First-principles data

compound & space group & measured & method & E_form [eV atom⁻¹] \\
\hline
Heusler AlVMn₂ & Fm3̄m & - & r²SCAN0 & -0.43 \\
orthorhombic Pd₅Ni₃ & Cmmm & - & DFT (r2SCAN) & 0.02 \\
rhombohedral ReLa₇Cl₁₂ & R3̄ & - & r²SCAN+rVV10 & -2.25 \\
Fe2TiO4 & Imma & Fe2TiO4 (ulvospinel, Fd-3m): formation enthalpy = -1488.5 kJ/mol, or -2.2039 eV/atom (298 K) & r²SCAN+U & -2.25 \\